Computed values

CuInSn intermetallic, film with its surfaces parallel to the (101) planes, approximately 11 Å thick, {111} in cubic notation / DFT (PBEsol) (remark: doubtful) / electronic density of states near the Fermi level (within about 0.2 eV): 0.376 states/eV per atom
GeMn2SiY, film with its surfaces parallel to the (100) planes, thickness ≈ 8 Å, Re substituted for the outermost Mn / hybrid DFT (HSE06) / electronic density of states near the Fermi level (within about 0.2 eV): 0.519 states/eV per atom